DFT results

We ran r2SCAN meta-GGA on a (110)-oriented VN surface in I4₁md (5.6 Å film) and found that its nearest-neighbor distance averaged over all atoms is 1.983 Å, its extent of the slab's atomic coordinates along the surface normal is 4.728 Å and its minimum atomic pair distance r_min is 1.931 Å.
When the (010) surface of InAl2N3 in Cc (9.7 Å film) is calculated with HSE06 hybrid DFT, the nearest-neighbor distance averaged over all atoms is 1.887 Å, the extent of the slab's atomic coordinates along the surface normal is 8.054 Å and the minimum atomic pair distance r_min is 1.775 Å.
We ran r2SCAN meta-GGA on a (100)-oriented YCo₂Ge₂ surface in P4/nmm (4.0 Å film) and found that its nearest-neighbor distance averaged over all atoms is 2.408 Å, its extent of the slab's atomic coordinates along the surface normal is 2.345 Å and its minimum atomic pair distance r_min is 2.317 Å.
We ran HSE06 hybrid DFT on a (110)-oriented Cd₂ZnSSe₂ surface in Cmc2₁ (18.6 Å film) and found that its nearest-neighbor distance averaged over all atoms is 2.453 Å, its extent of the slab's atomic coordinates along the surface normal is 18.93 Å and its minimum atomic pair distance r_min is 2.348 Å.
When a (112̄0)-oriented CrRu₃ surface in P6̄m2 (6.7 Å film) is calculated with r2SCAN meta-GGA, the nearest-neighbor distance averaged over all atoms is 2.444 Å, the extent of the slab's atomic coordinates along the surface normal is 5.243 Å and the minimum atomic pair distance r_min is 2.346 Å.
We ran DFT (PBEsol) on a (101)-oriented Fe₄Pt₅Ni₄ surface in I4/m (10.3 Å film) and found that its nearest-neighbor distance averaged over all atoms is 2.479 Å, its extent of the slab's atomic coordinates along the surface normal is 9.815 Å and its minimum atomic pair distance r_min is 2.388 Å.
When a (001)-oriented Ta₄NbGe₃ surface in I4/mcm (11.4 Å film) is calculated with r2SCAN meta-GGA, the nearest-neighbor distance averaged over all atoms is 2.644 Å, the extent of the slab's atomic coordinates along the surface normal is 9.804 Å and the minimum atomic pair distance r_min is 2.595 Å.
We ran HSE06 hybrid DFT on the (100) surface of BeCd3S4 in I-42m (5.6 Å film) and found that its nearest-neighbor distance averaged over all atoms is 2.218 Å, its extent of the slab's atomic coordinates along the surface normal is 5.357 Å and its minimum atomic pair distance r_min is 2.021 Å.
When the (11-20) surface of Zr3Ta2AlC2 in P3m1 (6.3 Å film) is calculated with r2SCAN meta-GGA, the nearest-neighbor distance averaged over all atoms is 2.310 Å, the extent of the slab's atomic coordinates along the surface normal is 4.971 Å and the minimum atomic pair distance r_min is 2.071 Å.
We ran r2SCAN meta-GGA on the (100) surface of SrMgPtGa2 in Imm2 (4.4 Å film) and found that its nearest-neighbor distance averaged over all atoms is 2.627 Å, its extent of the slab's atomic coordinates along the surface normal is 3.889 Å and its minimum atomic pair distance r_min is 2.445 Å.
We ran r2SCAN meta-GGA on the (110) surface of Fe4ZnGa in C2/m (3.5 Å film) and found that its nearest-neighbor distance averaged over all atoms is 2.331 Å, its extent of the slab's atomic coordinates along the surface normal is 2.175 Å and its minimum atomic pair distance r_min is 2.235 Å.
We ran r2SCAN meta-GGA on the (110) surface of ZrTiNbN3 in I4mm (8.8 Å film) and found that its nearest-neighbor distance averaged over all atoms is 2.122 Å, its extent of the slab's atomic coordinates along the surface normal is 7.094 Å and its minimum atomic pair distance r_min is 2.033 Å.
When a (101̄0)-oriented Hf₃C₂N surface in P3̄m1 (8.4 Å film) is calculated with r2SCAN meta-GGA, the nearest-neighbor distance averaged over all atoms is 2.149 Å, the extent of the slab's atomic coordinates along the surface normal is 7.147 Å and the minimum atomic pair distance r_min is 2.054 Å.
We ran r2SCAN meta-GGA on a (100)-oriented CuGe₂As₃ surface in Imm2 (4.0 Å film) and found that its nearest-neighbor distance averaged over all atoms is 2.357 Å, its extent of the slab's atomic coordinates along the surface normal is 2.777 Å and its minimum atomic pair distance r_min is 2.340 Å.
When the (101) surface of PdZrAs2 in P4/nmm (14.2 Å film) is calculated with r2SCAN meta-GGA, the nearest-neighbor distance averaged over all atoms is 2.609 Å, the extent of the slab's atomic coordinates along the surface normal is 13.85 Å and the minimum atomic pair distance r_min is 2.469 Å.
When a (001)-oriented Ni₈Sn₂Sb surface in Immm (16.4 Å film) is calculated with r2SCAN meta-GGA, the nearest-neighbor distance averaged over all atoms is 2.512 Å, the extent of the slab's atomic coordinates along the surface normal is 14.64 Å and the minimum atomic pair distance r_min is 2.478 Å.
When a (100)-oriented LaIr₂Al₂ surface in P4/nmm (6.4 Å film) is calculated with r2SCAN meta-GGA, the nearest-neighbor distance averaged over all atoms is 2.571 Å, the extent of the slab's atomic coordinates along the surface normal is 4.816 Å and the minimum atomic pair distance r_min is 2.398 Å.
We ran DFT (PBEsol) on a (101̄0)-oriented D019 Fe₃Ga surface in P6₃/mmc (8.8 Å film) and found that its nearest-neighbor distance averaged over all atoms is 2.431 Å, its extent of the slab's atomic coordinates along the surface normal is 7.396 Å and its minimum atomic pair distance r_min is 2.339 Å.
When a (100)-oriented slab of Pd₄Au₅ (about 8 Å thick ({110} on the underlying cubic axes), with Cu for the outermost Au) is calculated with DFT (PBEsol), the nearest-neighbor distance averaged over all atoms is 2.658 Å, the out-of-plane distance between the outermost atoms is 6.839 Å and the distance from a substituted site to the nearest host atom in the film is 2.575 Å.
When a (110)-oriented Pd₈Au₂Te surface in C2/m (3.9 Å film) is calculated with r2SCAN meta-GGA, the nearest-neighbor distance averaged over all atoms is 2.666 Å, the extent of the slab's atomic coordinates along the surface normal is 3.250 Å and the minimum atomic pair distance r_min is 2.610 Å.
When a (111) film of Ti6In2N (about 10 Å thick (on the ordered crystal's own axes), with Sc for the outermost In) is calculated with DFT (PBEsol), the nearest-neighbor distance averaged over all atoms is 2.245 Å, the out-of-plane distance between the outermost atoms is 7.983 Å and the distance from a substituted site to the nearest host atom in the film is 2.964 Å.
When a (110)-oriented LiNbIrAl surface in F4̄3m (10.8 Å film) is calculated with r2SCAN meta-GGA, the nearest-neighbor distance averaged over all atoms is 2.580 Å, the extent of the slab's atomic coordinates along the surface normal is 11.07 Å and the minimum atomic pair distance r_min is 2.483 Å.
When the (110) surface of NbCo4Al5 in P4/mmm (6.0 Å film) is calculated with r2SCAN meta-GGA, the nearest-neighbor distance averaged over all atoms is 2.450 Å, the extent of the slab's atomic coordinates along the surface normal is 4.154 Å and the minimum atomic pair distance r_min is 2.377 Å.
We ran DFT (PBEsol) on a (010)-oriented M'-type DyTaO₄ surface (10.9 Å film) (remark: not the ground state) and found that its nearest-neighbor distance averaged over all atoms is 1.956 Å, its extent of the slab's atomic coordinates along the surface normal is 9.978 Å and its minimum atomic pair distance r_min is 1.838 Å.
When a 2D sheet of CuSe₂Cl in P2₁/c (5 layers) is calculated with r2SCAN+D3(BJ), the nearest-neighbor distance averaged over all atoms is 2.286 Å, the out-of-plane distance between the outermost atoms is 23.12 Å and the mean interlayer distance is 5.069 Å.
We ran r2SCAN meta-GGA on the (11-20) surface of AgAl7 in R-3m (4.3 Å film) and found that its nearest-neighbor distance averaged over all atoms is 2.772 Å, its extent of the slab's atomic coordinates along the surface normal is 2.930 Å and its minimum atomic pair distance r_min is 2.736 Å.
We ran r2SCAN meta-GGA on a (100)-oriented Sn₂HgS₃ surface in I4/mmm (5.9 Å film) and found that its nearest-neighbor distance averaged over all atoms is 2.710 Å, its extent of the slab's atomic coordinates along the surface normal is 3.985 Å and its minimum atomic pair distance r_min is 2.661 Å.
We ran r2SCAN meta-GGA on a (110)-oriented WCu₄Al₃ surface in P4/mmm (5.8 Å film) and found that its nearest-neighbor distance averaged over all atoms is 2.493 Å, its extent of the slab's atomic coordinates along the surface normal is 4.428 Å and its minimum atomic pair distance r_min is 2.441 Å.
When a sheet of SbSeO in C2 (3 layers) is calculated with rVV10, the nearest-neighbor distance averaged over all atoms is 2.161 Å, the out-of-plane distance between the outermost atoms is 10.51 Å and the mean interlayer distance is 4.306 Å.
When a (001)-oriented SrPd₄Si₂ surface in P4₂/mnm (9.4 Å film) is calculated with r2SCAN meta-GGA, the nearest-neighbor distance averaged over all atoms is 2.533 Å, the extent of the slab's atomic coordinates along the surface normal is 8.110 Å and the minimum atomic pair distance r_min is 2.405 Å.
When the (11-20) surface of Ga4BP5 in R3m (5.6 Å film) is calculated with HSE06 hybrid DFT, the nearest-neighbor distance averaged over all atoms is 2.199 Å, the extent of the slab's atomic coordinates along the surface normal is 4.390 Å and the minimum atomic pair distance r_min is 1.812 Å.
We ran DFT (PBEsol) on a (100)-oriented Sc₂SnO₂ surface in I4/mmm (7.1 Å film) and found that its nearest-neighbor distance averaged over all atoms is 2.167 Å, its extent of the slab's atomic coordinates along the surface normal is 5.686 Å and its minimum atomic pair distance r_min is 1.930 Å.